Computed values

Crystal  Space group  Case  Theory  Energy difference ΔE with respect to the unstrained lattice [meV/atom]  Mean biaxial stress (tension positive) [GPa]
MgC2  P42/mnm  biaxially strained by +1.5% in the (100) plane  PET-OMat-S (machine-learned potential)  1.075  0.889